Computed values

[r²SCAN] Ba3Ga2Si4 [C2/m]: absorptive part ε2 of the interband dielectric function averaged from 800 to 2500 nm = 19
[r2SCAN+rVV10] La7RuBr12 [R-3]: energy above hull (E_hull) = 28 meV atom⁻¹, cohesive energy = 4.61 eV atom⁻¹, density = 4.87 g/cm^3